{"compound": "Co3MoW2", "space_group": "Pmm2", "system": "-1.2% biaxial strain parallel to (010)", "method": "r²SCAN", "longest Mo–X distance (X = first-shell neighbor) [Å]": 2.893, "perpendicular strain ε⊥ along the (010) normal [%]": 1.761}